Computed values

When Ti5In3 in Cmmm is calculated with PET-MAD-S 1.6 (machine-learned potential), the minimum optical phonon frequency ω_min at the Γ point (imaginary modes negative) is 95.57 cm^-1.
We ran PET-MAD-S 1.6 (machine-learned potential) on the zirconium titanium aluminum arsenide ZrTi5AlAs2 in Amm2, no. 38 and found that its minimum optical phonon frequency ω_min at the Γ point (imaginary modes negative) is 95.79 cm^-1.
We ran DFT (PBEsol) on ordered Sr0.75Ca0.25Se in Pm-3m, no. 221 and found that its minimum optical phonon frequency ω_min at the Γ point (imaginary modes negative) is 65.48 cm^-1, its direction-averaged optical dielectric constant is 5.528, its directionally averaged long-wavelength refractive index is 2.351 and its optical birefringence (extraordinary minus ordinary) is 0.000.
We ran SevenNet-l3i5 (machine-learned potential) on the indium magnesium titanium chloride InMgTiCl6 in P312, no. 149 and found that its minimum optical phonon frequency ω_min at the Γ point (imaginary modes negative) is 35.89 cm^-1.
We ran PET-OMAD-S (machine-learned potential) on the Pt-Zn compound Pt5Zn3 in Pbam, no. 55 and found that its minimum optical phonon frequency ω_min at the Γ point (imaginary modes negative) is 44.17 cm^-1.
We ran SevenNet-0 (machine-learned potential) on the cobalt nickel germanide Co6NiGe4 in P3m1, no. 156 and found that its minimum optical phonon frequency ω_min at the Γ point (imaginary modes negative) is 27.41 cm^-1.
We ran SevenNet-l3i5 (machine-learned potential) on the silver calcium tin oxide Ag2CaSnO4 in P2/m, no. 10 and found that its minimum optical phonon frequency ω_min at the Γ point (imaginary modes negative) is 15.46 cm^-1.
When the yttrium cobalt telluride Y3CoTe in P21/m, no. 11 is calculated with MACE-MPA-0 (machine-learned potential), the minimum optical phonon frequency ω_min at the Γ point (imaginary modes negative) is 57.07 cm^-1.
When Br4 Cs2 F2 Pb1 in C2/m, no. 12 is calculated with SevenNet-0+D3(BJ) (machine-learned potential) (remark: doubtful: it relaxed to a cell whose proportions differ from the given one's by over 8%), the minimum optical phonon frequency ω_min at the Γ point (imaginary modes negative) is -28.29 cm^-1.
We ran DFT (PBEsol) on Au2MnF6 in C2/m and found that its minimum optical phonon frequency ω_min at the Γ point (imaginary modes negative) is 15.28 cm^-1.
We ran MACE-MPA-0 (machine-learned potential) on the Mo-W-Al compound MoW6Al in P4/mmm, no. 123 and found that its minimum optical phonon frequency ω_min at the Γ point (imaginary modes negative) is 109.0 cm^-1.
We ran MACE-MPA-0 (machine-learned potential) on the Ta-Ti-Co compound Ta2TiCo9 in R3m, no. 160 and found that its minimum optical phonon frequency ω_min at the Γ point (imaginary modes negative) is 77.02 cm^-1.